Calculated properties

Pt(111)/wz-Al₀.₆₇Sc₀.₃₃N(0001)/Pt(111) heterostructure under short-circuit conditions, 8-cation-plane film, zigzag-chain ordered alloy, fcc Pt electrodes strained in-plane to match the film, sharp interfaces, single domain, Al monolayer in place of the interfacial Pt plane of the top electrode, P directed toward the top interface by r2SCAN+rVV10 (remark: not checked against measurements) → mean out-of-plane polar cation–anion displacement δ_z in the bulk crystal 0.50 angstrom
reaction MoOF4(g) + 3/16 chd(g) → Mo(s) + 1/8 CF4(g) + CF2O(g) + 3/2 HF(g), chd: 1,3-cyclohexadiene by ωB97M(2) with measured sublimation enthalpies (remark: the same calculation in ωB97M-V missed its lab check) → enthalpy change of the reaction at 298 K 1.98 eV
shorted metal-ferroelectric-metal structure of Pca2_1 ZrO₂(001) with Ti-terminated TiN(111) as top and bottom electrodes, 8 cation planes thick, rock-salt TiN strained to fit the film, abrupt single-domain model, polarization counted from cubic fluorite, with 1/2 O removed and 1/2 F added for each outermost cation at its top interface, polarized toward the top interface by PBEsol on r2SCAN+rVV10 geometries (remark: not checked against measurements; includes any change in the interface's reconstruction) → energy change from the stoichiometric interface (relative to O2 and F2 at 0 K, uncorrected) 0.57 eV per O replaced
gaseous NiH(SH)Cl2 by PBE0-D3(BJ)//ωB97X-D3(BJ) (remark: spin-contaminated; a species has a lower, rearranged form) → spin-splitting energy E(S = 1) − E(S = 0) 0.7 kJ/mol
the reaction CH3CH2OH* → CH3CH2O* + H* on Ir(111) precovered with 2.5 Me-amd per nm², 1.61 nm² cell, Me-amd: N,N'-dimethylacetamidinate by rev-vdW-DF2 (remark: this method missed its lab check on clean surfaces' barriers; it binds differently on the clean surface; the clean surface's cell may differ in width) → change in transition-state energy from the clean surface, with both energies relative to the gas -0.05 eV
decomposition of surface-bound NH₃ to surface-bound NH₂ and H on Rh(211) with 5.6 coadsorbed Cl atoms per nm², 1.07 nm² of surface per periodic cell by optB88-vdW//rev-vdW-DF2 (remark: the same calculation in rev-vdW-DF2 missed its lab check on clean surfaces' barriers; the barrier may be too high, as the path starts above the reactants' lowest state; the layer rearranges into a higher form than its reference, and a lower one may exist; any barrier to entering the layer is left out) → transition-state level on the energy profile, with the gas-phase reactant as zero 0.31 eV
gas-phase dissociative ionization e⁻ + SiH2(SMe) → SiH2 + SMe⁺ (rearranged) + 2 e⁻ by r2SCAN-D4//ωB97X-D3(BJ) (remark: not checked against measurements) → thermochemical onset at 0 K 10.99 eV
HfZrO₄ (space group Pc, #7), Y_Zr–Y_Zr complex, polar orthorhombic phase, Hf and Zr in alternate (001) planes, charge -1, spin 1/2, about C1 symmetry, nucleus: Zr with 7 O at 1.98 to 2.27 Å, 3.09 Å from the atom with the most spin by HSE06 (remark: this charge is never the stable one; the isotropic part lacks core polarization) → b(⁹¹Zr) (axial hf coupling, A∥ = a + 2b) -0.23 MHz
HfO2/SiO2 on Si(110), O atom (bonded to 2 Hf at 1.89 to 2.06 Å with an angle of 132°; 3.4 Å from the defect's centre; 3.2 Å into the amorphous HfO2 from the SiO2/HfO2 interface nearest the channel's lower face) at interstitial H (charge -1; 3.7 Å into the amorphous HfO2 from the SiO2/HfO2 interface nearest the channel's lower face) in a stack by PBEsol ΔSCF on HSE06 geometries (remark: atoms' shifts narrowly missed their lab check; one small model of the interface; includes a wider rearrangement of the stack; includes this model's interface dipole) → O 1s XPS chemical shift from the mean line inside the amorphous SiO₂ on the top face of the channel in the defect-free stack -2.62 eV, initial-state ΔE_B of O 1s relative to the mean line in amorphous SiO₂ on the channel's upper surface without the defect -1.36 eV, final-state (screening) part of the O 1s shift relative to the mean line inside the amorphous SiO₂ on the channel's upper face without the defect -1.26 eV
2H-MoS₂, F_S–C_S complex, 2H polytype, at the measured lattice, charge 0, C3v symmetry, local vibrational mode: the highest of 2 by r²SCAN → fraction of the mode's kinetic energy localized on the defect's C atom 0.85, fraction of the mode's kinetic energy localized on the defect's F atom 0.10, squared amplitude of the normalized mass-weighted eigenvector on a Mo atom 2.00 Å from the defect C 0.02, angle between the c axis and the displacement of the defect C atom 2 degrees
clean Si(001)-(2×1) apart from the reaction site, reaction CH3* + H* → CH4(g) (recombinative desorption) at facing atoms of two dimer rows (Ge-CH3 and Ge-H), cell cross-section 2.36 nm² parallel to the surface by transition-state theory on RPBE//r2SCAN+rVV10 (remark: r2SCAN+rVV10 missed its lab check on barriers; a bare dimer is flat rather than buckled in some state; a state with two lone dangling bonds may have a lower, spin-polarized form) → log10 of the rate coefficient for crossing the barrier, in s⁻¹, at 400 °C -2.7, log10 of the rate coefficient for crossing the barrier, in s⁻¹, at 600 °C 1.0, log10 of the rate coefficient for crossing the barrier, in s⁻¹, at 800 °C 3.3, log10 of the rate coefficient for crossing the barrier, in s⁻¹, at 1000 °C 4.9
clean Si(111)-2×2 with adatoms, reaction Si3H8(g) → SiH(SiH3)2* + H* (dissociative adsorption; SiH(SiH3)2 goes to the Si adatom and H to the Si rest atom) at an adatom and the nearest rest atom (bare Si and bare Si), 1.54 nm² cell by transition-state theory on rev-vdW-DF2//r2SCAN+rVV10 (remark: r2SCAN+rVV10 missed its lab check on barriers) → base-10 logarithm of the forward reaction rate (s⁻¹ per vacant site) for the gaseous reactant at 1 Torr and 400 °C 0.7, base-10 logarithm of the forward reaction rate (s⁻¹ per vacant site) for the gaseous reactant at 1 Torr and 600 °C 0.9, base-10 logarithm of the forward reaction rate (s⁻¹ per vacant site) for the gaseous reactant at 1 Torr and 800 °C 1.1, base-10 logarithm of the forward reaction rate (s⁻¹ per vacant site) for the gaseous reactant at 1 Torr and 1000 °C 1.3, log10(k_f/s⁻¹) at 400 °C starting from the adsorbed pre-reaction complex 8.1, log10(k_f/s⁻¹) at 600 °C starting from the adsorbed pre-reaction complex 9.0
TiN (space group Fm-3m, #225), decohesion at a (100) layer of chromium atoms substituting for titanium, Cr coverage 2.79 nm⁻², i.e. 1 per 4 surface primitive cells, neutral supercell, 2.12 Å interplanar spacing at the cut, both fracture faces terminated by Ti and N by r²SCAN (remark: not checked against measurements) → rigid ΔW_sep per Cr atom (doped minus pure crystal) -0.39 eV, critical cleavage stress σ_c for rigid separation 31.7 GPa, relative shift of the maximum traction from the pure-crystal value -1.0 %
beta-Ga₂O₃, S_O–In_Ga complex, charge +1, spin 1/2, on the O site with 3 Ga at a mean 1.91 Å and the Ga site with 6 O at a mean 2.00 Å, about C1 symmetry, nucleus: O with 3 Ga at 1.89 to 2.09 Å, 2.39 Å from the atom with the most spin by HSE06 (remark: this charge is never the stable one) → oxygen-17 hyperfine interaction tensor eigenvalue closest to zero -41.1 MHz, ¹⁷O principal hyperfine coupling constant (middle by magnitude) -42.3 MHz, largest-magnitude principal value of the ¹⁷O hyperfine tensor -217 MHz, core spin-polarisation contribution to A_iso(¹⁷O) 49.9 MHz
fluorinated wurtzite ZnO(0001) with 5.6 bridging F per nm², etch step *ZnF + *O + HF(g) + H2O(g) → *ZnF-F + *O-H + H2O(g), where F is shared with Zn and Zn (HF splitting its H-F bond over ZnF and O, with H2O as the proton's relay), site with one O having initial d(O–Zn) = 1.94, 2.01, 2.04, 2.05 Å, cell area 1.08 nm² by r2SCAN+rVV10 (remark: the polar slab has an unscreened field; the saddle covers only a later part of the step) → Zn-F distance at the transition state (a bond that the reaction forms) 2.34 Å, transition-state O-H distance, shorter of the two bonds made 1.29 angstrom, O-H bond length at the saddle point, longer of two new bonds 1.39 angstrom, fluorine–hydrogen separation in the transition state for the bond that breaks 1.02 angstrom, oxygen–hydrogen separation in the transition state for the bond that breaks 1.14 angstrom, lower bound for the imaginary wavenumber at the transition state 359 cm-1
low quartz (SiO₂), S_O–F_O complex, spin state with total moment 1 μB for defect charge 0 and 0 μB for defect charge -1, metastable form of the defect at charge -1 by r²SCAN (remark: one charge is never the lowest (negative U); this method missed its lab check) → (0/-) acceptor level above the valence band 4.88 eV, (0/-) acceptor level below the conduction band 1.73 eV
Si₂N₂O (space group Cmc2₁, #36), Ni_Si defect, charge 0, spin 2, about C1 symmetry, nucleus: Si with 1 O at 1.61 Å and 3 N at 1.71 to 1.76 Å, 3.1 Å from the atom with the most spin by HSE06 → atomic spin population (Voronoi partitioning) 0.004 electrons, net s-electron spin within the atom's projector augmented-wave sphere -0.003 electrons, p-orbital spin population in the atom's PAW sphere -0.007 electrons, d-projected spin magnetization within the atom's PAW sphere 0.006 electrons
Ga vacancy near the interface of coherently strained Al₀.₅Ga₀.₅N on GaN(0001), interface 1: Ga-polar GaN(0001) against Al₀.₅Ga₀.₅N, site 6.2 Å into GaN with 4 N neighbours by r²SCAN (remark: one site in one model; the same calculation in HSE06 missed its lab check) → effective electron correlation energy, U_eff, of the defect in charge state -1 0.41 eV, effective electron correlation energy, U_eff, of the defect in charge state -2 0.41 eV
F-43m CdTe containing 4.5×10²⁰ cm⁻³ of As_Te defects (3.12% of Te sites), periodically repeated neutral impurity, at the pure host's r2SCAN+rVV10 lattice constants, SOC not included by HSE06 on r2SCAN geometries (remark: not checked against measurements) → rigid-band E_V − E_F of the undoped host at the same hole density 0.131 eV, D(E_F) for rigid bands of the pure host at matched hole density 5.2e+21 per eV per cm³
ferroelectric Pca2_1 ZrO₂(111) film sandwiched between Ru(0001) electrodes under short-circuit conditions, 6 cation planes thick, hcp Ru strained to fit the film, abrupt single-domain model, polarization counted from cubic fluorite, polarized from bottom to top, with one O vacancy just under cation plane 2 from the bottom (by its place in the cubic fluorite), on a site that is fourfold in the bulk, one per 46 Å², neutral cell, planes counted from the interface that the polarization points away from by r2SCAN+rVV10 (remark: not checked against measurements; the defect may be spread over several sites) → average atoms-in-molecules (AIM) charge per cation in cation layer 1 2.51 e, average atoms-in-molecules (AIM) charge per cation in cation layer 2 2.67 e, average atoms-in-molecules (AIM) charge per cation in cation layer 3 2.69 e, average atoms-in-molecules (AIM) charge per cation in cation layer 4 2.68 e, average atoms-in-molecules (AIM) charge per cation in cation layer 5 2.68 e, average atoms-in-molecules (AIM) charge per cation in cation layer 6 2.53 e
Nb₂N (space group P-31m, #162), solute Ge atoms, Δμ_i ≤ 0 and vacancy E_f ≥ 0 as the only bounds on the rich limits, no limits from other compounds by r²SCAN (remark: this method missed its lab check) → Nb-rich equilibrium activation enthalpy of diffusion via V_Nb, with its most stable site as the zero of energy 6.23 eV, equilibrium activation energy Q for diffusion via Nb vacancies in the N-rich limit, measured from its lowest-energy site 3.81 eV
TiSi (space group Pnma, #62), vacancy-mediated migration of Cr, on the Ti site, paired with a V_Ti, axes b < c < a by optB86b-vdW on r2SCAN geometries (remark: not checked against measurements; activation energies built on it missed their lab check) → migration energy along [010] 3.10 eV, upper limit on the migration energy for diffusion in all three dimensions 3.58 eV, E_saddle,max (solute hops) − E_min (solute–vacancy pair) 2.70 eV
α-Al₂O₃ (space group R-3c, #167), F_O–C_O complex, charge 0, spin 1/2, about C1 symmetry, nucleus: O with 4 Al at 1.88 to 1.98 Å, 2.66 Å from the atom with the most spin by DD-PBE0 on HSE06 geometries → ¹⁷O isotropic hyperfine coupling constant -35.5 MHz, ¹⁷O dipolar hyperfine coupling T (A∥ = a_iso + 2T) -6.32 MHz, ¹⁷O quadrupole coupling constant 2.55 MHz, atomic spin population (Voronoi partitioning) 0.043 electrons
one Pb atom on free-standing monolayer 1T-PtS2 with one S vacancy in the upper face by RPBE on r2SCAN+rVV10 geometries (remark: not checked against measurements; may not be converged; assumes that the spin changes freely) → out-of-plane diffusion barrier across the sheet from the top side, from the landing site 2.57 eV, permeation barrier through the sheet from the lower side, relative to the adsorption site where the atom lands 2.21 eV
HfB₂ (space group P6/mmm, #191), vacancy-mediated migration of Ag, on the Hf sublattice, in a pair with one Hf vacancy by r²SCAN (remark: not checked against measurements; may not be converged with the cell's size) → solute–vacancy binding energy (positive = attractive) -0.06 eV
a-In–Ga–Zn–O with cation ratio In:Ga:Zn = 1:4:1, O atom (bonded to 1 In, 1 Ga and 1 Zn; 3.61 Å from the defect) at interstitial H (charge +1; as a hydroxyl; nearest metals Ga at 2.2 Å, Zn at 2.4 Å, Ga at 2.7 Å, In at 2.8 Å and In at 2.9 Å) by LAK on r2SCAN geometries (remark: such values missed their lab check; a learned potential made the glass) → ¹⁷O C_Q 4.68 MHz
a-In–Ga–Zn–O with cation ratio In:Ga:Zn = 2:1:3, Ga atom (with a share of the trapped electrons; neighbours O at 1.87, 1.88 and 1.92 Å; nearest metal Zn at 2.39 Å; 3.56 Å from the defect) at an O vacancy holding one H (charge -1; as H on metal; the missing O was bonded to 1 In and 3 Zn; nearest metals Zn at 2.0 Å, Zn at 2.2 Å, In at 2.2 Å, Zn at 2.4 Å and Zn at 3.2 Å) by r2SCAN ΔSCF (remark: not checked against measurements; a learned potential made the glass; it may ionize in a larger cell; metals trap two of the electrons, and in HSE06 such forms are almost never as stable as charge +1; without the cell's charged background, about 0.2 eV higher per unit of positive charge) → XPS chemical shift ΔE_b of the Ga 2p level relative to its mean in the defect-free film -0.65 eV
clean Nb(110) single-crystal surface, ordered monolayer of the thiol C4H10S (R-SH → RS* + ½ H2, R = butyl), 5.21 molecules per square nanometre, with 2 in the computational cell by BEEF-vdW on rev-vdW-DF2 geometries (remark: this kind of calculation missed its lab check; such changes were mostly too negative) → overlayer-induced change in work function ΔW -2.20 eV
a-In–Ga–Zn–O with cation ratio In:Ga:Zn = 1:1:2, O atom (bonded to 2 In and 2 Zn; to 2 In and 1 Zn without the defect; 1.81 Å from the defect) at an O vacancy (charge +2; the missing O was bonded to 2 In and 2 Zn; nearest metals Zn at 1.8 Å, In at 2.3 Å, In at 2.3 Å, Zn at 2.8 Å and Ga at 3.3 Å) by r²SCAN (remark: not checked against measurements; a learned potential made the glass; without the cell's charged background, about 0.2 eV higher per unit of positive charge; with the core hole its sign may differ) → initial-state ΔBE(O 1s) vs. the O mean in the defect-free film 0.17 eV, initial-state O 1s core-level binding energy shift relative to the same atom in the defect-free structure 0.79 eV
a-InZnO (In:Zn = 1:5), O atom (bonded to 2 In and 2 Zn at 1.95 to 2.21 Å), non-defective cell, melt-quench realization 6 by r²SCAN (remark: such values missed their lab check; a learned potential made the glass; the sign means little, as η is near 1) → ¹⁷O C_Q -2.22 MHz, η_Q 0.97
amorphous In-Zn oxide (In:Zn = 5:1), In atom (neighbours O at 2.02, 2.05, 2.10 and 2.13 Å; H at 2.25 Å; nearest metal Zn at 2.97 Å; 2.25 Å from the defect) at an O vacancy with one H 2.5 Å away (charge 0; as H on metal; the missing O was bonded to 3 In and 1 Zn; the metals nearest to the vacant site are In at 2.0 Å, In at 2.4 Å, In at 2.5 Å, In at 2.5 Å and Zn at 3.7 Å) by HSE06 on r2SCAN geometries (remark: not checked against measurements; a learned potential made the glass; it may ionize in a larger cell; this method's Ga and In couplings were 30 to 70% too small in two measured radicals; the isotropic part lacks core polarization; this form is never the stable one in HSE06) → isotropic hyperfine constant A_iso of ¹¹⁵In 66.0 MHz, smallest-magnitude principal value of the ¹¹⁵In hyperfine tensor 59.8 MHz, middle eigenvalue of the In-115 hyperfine matrix (ordered by magnitude) 59.8 MHz, ¹¹⁵In hyperfine coupling tensor principal component (largest in magnitude) 78.3 MHz
uncovered (0001) face of ruthenium, O atom (bonded to N, and to Ru of the surface) of intact adsorbed Co(CO)3(NO), at a coverage of 0.99/nm² by r2SCAN+rVV10 (remark: partly dissociated, with a bond stretched by over 18%) → length of the O–N bond 1.32 angstrom, length of the O-Ru bond to the substrate 2.10 angstrom, vertical distance above the highest heavy atom of the adsorbate-free surface 2.0 angstrom